First-principles data

At the DFT-r2SCAN level, a (010)-oriented BaSO₄ surface (space group Cmcm, No. 63) shows a surface energy γ of 0.28 J m-2.